Simulation summary

compound	space group	case	theory	remark	result	measured
corundum-type V2O3	-	-	hybrid DFT (HSE06)	-	maximum local spin moment 1.896 μB	ordered moment 1.2 μB (for V)
KNiRhCl6	P312	neutral Ni-on-Cl antisite, 27-atom cell	DFT-PBEsol	-	maximum local spin moment 1.405 μB	-
tetragonal Cs3CoCl5	I4/mcm, #140	-	AM05+U	-	maximum local spin moment 2.594 μB	ordered moment 3.2 μB (tetragonal, for Co, neutron diffraction)
(100)-oriented tetragonal ErPdAsP surface	P4/nmm, #129	3.9 Å film	PBEsol+SOC	-	maximum local spin moment 2.293 μB; largest orbital moment magnitude on any atom 3.296 μB	-
(001)-oriented epsilon-FeSi surface	P213, #198	8.8 Å film	r²SCAN+rVV10	-	maximum local spin moment 2.532 μB	-
hexagonal BaSb	P-62m, #189	neutral Ba vacancy (site 2 of 2), 36-atom cell	hybrid DFT (HSE06)	-	maximum local spin moment 0.226 μB	-
tetragonal Mg7NiO8	P4/mmm, #123	-	DFT (r2SCAN)	-	maximum local spin moment 1.690 μB	-
triclinic VO2	P-1, #2	-	hybrid DFT (HSE06)	-	maximum local spin moment 1.552 μB	-
MgCrP2O7	C2	-	GAM	-	maximum local spin moment 3.781 μB	-
orthorhombic ScZnCrO4	Imma, #74	-	LDA+U	-	maximum local spin moment 2.862 μB	-
Ta3CrSe8	P-6m2	Sb substituting for Ta (site 2 of 2), 1 in 9	TASK	not the ground state	maximum local spin moment 3.315 μB	-
(010)-oriented monoclinic MnOF2 surface	P21/c, #14	9.8 Å film	DFT-PBEsol	-	maximum local spin moment 3.527 μB	-